amorphous InGaZnO4 of low density (5.53 g/cm³), O atom (neighbours Ga at 1.80 Å (which has 4 O), Zn at 1.87 Å (4 O), Zn at 1.97 Å (4 O)), defect-free, quenched sample 1, 1 eV broadening, energy scale calibrated to ZnO's measured peak / r2SCAN with half a core hole (remark: not checked against measurements; a learned potential made the glass) / O K-edge XANES peak height (absolute cross section, peak 1 of 3) 1.21 Mb / σ_peak (O K-edge, 2nd of 3 peaks) 1.02 Mb / absolute height of the 3rd of 3 oxygen K-edge absorption peaks 0.59 Mb